DFT results

Q: What does DFT-r2SCAN give for Ba3FeSn2O9 (space group P-3m1) (+0.8% uniaxial strain along [11-20])?
A: The mean transverse strain is -0.205 %.

Task: estimate the DFT-HSE06 result for LiAcFeH6 (space group P3m1) (-1.5% uniaxial strain along [0001]).
Answer: mean transverse strain 0.367 %